DFT results

With rev-vdW-DF2//r2SCAN+rVV10, we obtain for the ligand transfer F* + SiFCl3 → Cl* + SiF2Cl2, which hands Cl to a top La atom (originally bonded to 9 F) on LaF3(0001) (A = 1.33 nm² per surface cell) (remark: not checked against measurements; other bonds change too) an energy of the separated products relative to the most strongly bound state found of 0.47 eV.